Crystal & Symmetry & System & Theory & Remark & Result \\
\hline
cobalt(II) metaphosphate & C2/c, monoclinic & at 600 K & r2SCAN+U & - & lattice thermal conductivity 1.4 W/(m K); isotopically pure lattice thermal conductivity 1.4 W/(m K); lattice thermal conductivity in 100 nm grains 1.4 W/(m K); lattice thermal diffusivity 0.48 mm²/s \\
Hf$_3$Au$_4$Sn$_4$ & I$\bar{4}$2m, tetragonal & Mössbauer signal from 197Au nuclei & r2SCAN & - & quadrupole splitting (Au) 0.62 mm/s; field gradient Vzz (Au) 5.73 ×10²¹ V/m²; field gradient's asymmetry (Au) 0.33 \\
Ca2CuO3 & Immm & - & r2SCAN shifted to the HSE06 gap & - & Abbe number 12 \\
Nb$_2$MoO$_8$ & P1, triclinic & thulium-for-niobium substitution, site 1a at 0.37 0.13 0.26 & r2SCAN with HSE06 band edges & 4f levels left out & transition level above valence band (+2/+1) 0.50 eV \\
Sc$_3$Cu$_2$Au & P4/mmm, tetragonal & Mössbauer signal from 197Au nuclei & r2SCAN & - & quadrupole splitting (Au) -1.11 mm/s; field gradient Vzz (Au) -10.4 ×10²¹ V/m²; field gradient's asymmetry (Au) 0.00 \\
ZrPtCuSi$_2$ & I$\bar{4}$m2, tetragonal & - & r2SCAN & - & field gradient Vzz (Si) -0.65 ×10²¹ V/m²; field gradient's asymmetry (Si) 0.38 \\
Ge$_2$Sb$_2$Se$_5$ & P$\bar{3}$m1, trigonal & - & r2SCAN+SOC & The undoped crystal's own electrons and holes change the coefficient by 10 μV/K or more up to 10¹⁸ per cm³ at 600 K and up to 10¹⁹ at 900 K, and the second set's often at heavier doping and lower temperature too. Those values hang on the gap, and on giving electrons and holes the same relaxation time. r2SCAN usually makes a gap too narrow. HSE06 gives these bands a gap of 0.38 eV & undoped Seebeck coefficient with scattering by density of states (300 K) 27 μV/K; undoped Seebeck coefficient with scattering by density of states (600 K) -2 μV/K \\
triclinic bismuth orthoniobate & - & native niobium interstitial, in the growth that favours it most & r2SCAN with HSE06 band edges & further charges may be stable & formation energy with Fermi level at valence band top (charge -1) 9.46 eV \\
Si0.15625Ge0.84375/Si0.90625Sn0.09375 on Ge(001) & - & - & HSE06+SOC & the electron barrier from the first layer into the second missed its lab check & hole barrier from the first layer into the second 0.383 eV; calculated second layer's gap 0.662 eV \\
LiTlHg$_2$I$_6$ & R$\bar{3}$, rhombohedral & - & r2SCAN+rVV10 & - & field gradient Vzz (Hg) 51.6 ×10²¹ V/m²; field gradient's asymmetry (Hg) 0.00; quadrupole coupling size (Hg) 483 MHz \\
SmAu2Si2 & I4/mmm & - & r2SCAN & - & field gradient Vzz (Au) -11.9 ×10²¹ V/m²; field gradient's asymmetry (Au) 0.00; quadrupole coupling size (Au) 158 MHz; highest NQR line (Au) 79.0 MHz; field gradient Vzz (Si) 0.28 ×10²¹ V/m² \\
ScFeRh2Sb2 & Pmn21 & - & r2SCAN+SOC & - & magnetic anisotropy constant 0.43 MJ/m³; magnetic anisotropy energy 0.31 meV per magnetic atom; magnetic anisotropy field 3.6 T; magnetic hardness parameter 2.41; bound on the energy product 19 kJ/m³ \\
tetragonal lithium metaborate & - & - & r2SCAN & - & hole polaron mass 4.6 m_e \\
TiCoNiGe & I$\bar{4}$m2, tetragonal & - & r2SCAN+SOC & - & orbital moments (spins along c, Ti) -0.012 μB; orbital moments (spins along a, Co) 0.035 μB \\
barium zinc niobium oxide & P$\bar{3}$m1, trigonal & cobalt-for-zinc substitution, in the growth that favours it most & r2SCAN with HSE06 band edges & further charges may be stable & formation energy with Fermi level at valence band top (charge 0) 0.00 eV \\
SrAu$_2$O$_4$ & I4$_1$/a, tetragonal & native strontium interstitial & HSE06 & further charges may be stable & transition level above valence band (+2/0) 1.58 eV; transition level below conduction band (+2/0) 1.67 eV \\
Cr$_2$RhC & R3m, rhombohedral & - & r2SCAN+SOC & - & orbital moments (spins along [1 0.50 −0.14], Rh) -0.005 μB \\
V2O3(SeO4)2 & C2/c & Cl on O's site, site 8f at 0.15 0.12 0.91, in equilibrium with the phases into which the crystal would decompose & r2SCAN with HSE06 band edges & - & formation energy with Fermi level at valence band top (charge +1) -0.09 eV \\
La$_4$RhAgAu$_2$ & R$\bar{3}$m, rhombohedral & - & r2SCAN & - & quadrupole coupling size (Au) 58.3 MHz; highest NQR line (Au) 29.2 MHz \\
Sr5P2 & C2/c & - & r2SCAN+rVV10 & - & formation energy -0.86 eV/atom \\
Zn5TeSe4 & I-4m2 & - & HSE06+SOC & - & undoped Seebeck coefficient with scattering by density of states (900 K) -1035 μV/K \\
Mg$_4$Te$_3$Se & R3m, rhombohedral & n-type carriers & r2SCAN+SOC & - & highest power factor over relaxation time (300 K) 3.3 ×10¹⁰ W/(m K² s) \\
Sr$_3$CoIrO$_6$ & C2/c, monoclinic & - & r2SCAN+U & - & quadrupole coupling size (Ir) 584 MHz; highest NQR line (Ir) 301 MHz \\
Sr$_2$Au$_4$In$_2$Ga & I4/mmm, tetragonal & - & r2SCAN & - & field gradient Vzz (Au) -22.3 ×10²¹ V/m²; field gradient's asymmetry (Au) 0.37; quadrupole coupling size (Au) 295 MHz; highest NQR line (Au) 151 MHz \\
C$_{11}$H$_9$CuIN$_3$O & P$\bar{1}$, triclinic & n-type carriers & HSE06+SOC & - & highest power factor over relaxation time (600 K) 5.7 ×10¹⁰ W/(m K² s); highest power factor over relaxation time (900 K) 5.3 ×10¹⁰ W/(m K² s) \\
Na4AuTl & Fmmm & - & r2SCAN & - & field gradient Vzz (Au) -36.3 ×10²¹ V/m²; field gradient's asymmetry (Au) 0.03; quadrupole coupling size (Au) 480 MHz; highest NQR line (Au) 240 MHz \\
Ba$_6$Sn$_2$N & P2$_1$/c, monoclinic & - & r2SCAN & - & nearest neighbours (Ba–N) 2.71 Å; nearest neighbours (Ba–Sn) 3.54 Å \\
AuGaCr$_4$S$_8$ & F$\bar{4}$3m, cubic & Mössbauer signal from 197Au nuclei & r2SCAN & - & quadrupole splitting (Au) 0.09 mm/s; field gradient Vzz (Au) 0.85 ×10²¹ V/m²; field gradient's asymmetry (Au) 0.00 \\
ScNbO4 & Pnc2 & interstitial O & r2SCAN with HSE06 band edges & - & zero phonon line (electron capture at charge -1) 2.82 eV; relaxation energy (electron capture at charge -1) 1.80 eV; mean phonon energy (electron capture at charge -1) 59 meV; lower bound on the Huang Rhys factor (electron capture at charge -1) 30.6; classical barrier to nonradiative capture (electron capture at charge -1) 0.14 eV; emission peak if radiative (electron capture at charge -1) 1.01 eV \\
Hg$_5$Te$_4$S & R3m, rhombohedral & holes & r2SCAN+SOC & The undoped crystal's own electrons and holes change the coefficient by 10 μV/K or more up to 10¹⁹ per cm³ at 300 K, up to 10²⁰ at 600 K and up to 10²⁰ at 900 K, and the second set's often at heavier doping and lower temperature too. Those values, of which some even have their sign reversed, hang on the gap, and on giving electrons and holes the same relaxation time. r2SCAN usually makes a gap too narrow & highest power factor over relaxation time (with a coefficient of at least 100 microvolt per K, 300 K) 2.0 ×10¹⁰ W/(m K² s); highest power factor over relaxation time (with a coefficient of at least 100 microvolt per K, 900 K) 16 ×10¹⁰ W/(m K² s) \\
Ti$_2$VAl$_2$ & Amm2, orthorhombic & - & r2SCAN+SOC & - & magnetic anisotropy constant 0.016 MJ/m³; magnetic anisotropy energy 0.0079 meV per magnetic atom \\
Cs6Br3Cl2 & C2/m & - & r2SCAN+rVV10 & - & energy above hull 55 meV/atom; cohesive energy 2.99 eV/atom; density 3.40 g/cm³ \\